{"formula": "rhombohedral Al6Ge5", "sg": "R-3c", "case": "Ag substitutional on Al (Ag_Al), substitution level 1/24", "xc": "rev-vdW-DF2", "remark": "doubtful: it includes the strain energy of another functional's geometry", "ΔE_sub [eV]": 1.02}
{"formula": "tetragonal SrY3Zn4", "sg": "P4/mmm", "case": "neutral Zn-on-Sr antisite (Zn_Sr), 32-atom supercell, referenced to the pure elements", "xc": "DFT-HSE06", "remark": "doubtful: it includes the strain energy of another functional's geometry", "formation enthalpy [eV]": 0.43}
{"formula": "Hf2Sn2S5Se3", "sg": "P3m1", "case": "Al substituting for Sn (next to 3 S and 3 Se), 1 in 6", "xc": "Hartree-Fock", "remark": "doubtful: the run may have ended in a false, metastable or unconverged electronic or spin state", "total spin moment per cell [μ_B]": 0.000, "largest local magnetic moment (spin contribution) [μ_B]": 0.000}
{"formula": "M-type gadolinium tantalate", "sg": "C2/c", "case": "Li substitutional on Ta (Li_Ta), substitution level 1/4", "xc": "DFT-r2SCAN", "total spin moment per cell [μ_B]": 24, "largest local magnetic moment (spin contribution) [μ_B]": 6.928}
{"formula": "rhombohedral RbAcIn2Br6", "sg": "R3", "case": "Zn substitutional on In (Zn_In) (site 1 of 2), substitution level 1/6", "xc": "DFT-r2SCAN", "ΔE_sub [eV]": 1.54}
{"formula": "rhombohedral Sc4InAl2N7", "sg": "R-3m", "case": "Zn substitutional on Al (Zn_Al), dopant: Zn, 16.7%", "xc": "DFT-r2SCAN", "a-axis lattice constant [Å]": 3.138, "lattice constant c [Å]": 53.08, "mean distance between the dopant and its 6 nearest neighbours [Å]": 2.244, "volumetric strain based on volume per atom [%]": 0.889}
{"formula": "monoclinic Ti2HgBr4", "sg": "C2/m", "xc": "HISS", "calculated minimum direct band gap [eV]": 0.688, "hole effective mass m_h* harmonically averaged over directions [m_e]": 0.954}
{"formula": "tetragonal Nb6MoCr", "sg": "I4/mmm", "case": "(1 0 0) face, 4.5 Å thick film", "xc": "DFT-HSE06", "remark": "doubtful: the cells may be in different spin or electronic states, so their differences needn't come from the stated change", "work function Φ [eV]": 4.46}
{"formula": "trigonal NbWTe4", "sg": "P-3m1", "case": "In substitutional on W (In_W), substitution level 1/6", "xc": "HSE03", "electronic DOS in a window of about ±0.4 eV centered on the Fermi energy [states/eV per atom]": 0.574}
{"formula": "monoclinic Eu2CN2Cl2", "sg": "C2/m", "case": "(1 0 0) face, 9.4 Å thick film", "xc": "PET-OMat-S (machine-learned potential)", "surface energy [J/m^2]": 0.57}
{"formula": "Ba3ScIr2O9", "sg": "P-3m1", "case": "K substituting for Ba (site 1 of 2), 1 in 6", "xc": "MS-PBEl", "remark": "doubtful: it includes the strain energy of another functional's geometry", "ΔE_sub [eV]": 3.17}
{"formula": "tetragonal Ni3AgAl4", "sg": "P4/mmm", "case": "neutral vacant Ni site (Va_Ni) (site 2 of 2), 32-atom supercell", "xc": "BEEF-vdW", "electronic DOS in a window of about ±0.4 eV centered on the Fermi energy [states/eV per atom]": 0.340}
{"formula": "tetragonal SrRh2SiAs", "sg": "I4mm", "case": "neutral Si-on-Rh antisite (Si_Rh), 25-atom supercell", "xc": "DFT-r2SCAN", "electronic DOS in a window of about ±0.4 eV centered on the Fermi energy [states/eV per atom]": 0.431}
{"formula": "tetragonal LaRh2P2", "sg": "P4/nmm", "case": "(1 0 0) face, 6.2 Å thick film", "xc": "r²SCAN+SOC", "surface energy [J/m^2]": 1.19}
{"formula": "BaCa3Al8", "sg": "P3m1", "case": "Hf substituting for Ca (next to 12 Al, 3 Ba and 1 Ca), 1 in 9", "xc": "vdW-DF-cx", "remark": "doubtful: it includes the strain energy of another functional's geometry", "ΔE_sub [eV]": 1.06}
{"formula": "monoclinic Ba3Pd2Ge4", "sg": "C2/m", "case": "(1 1 0) face, 15.9 Å thick film", "xc": "DFT-PBEsol", "electronic DOS in a window of about ±0.2 eV centered on the Fermi energy [states/eV per atom]": 0.605}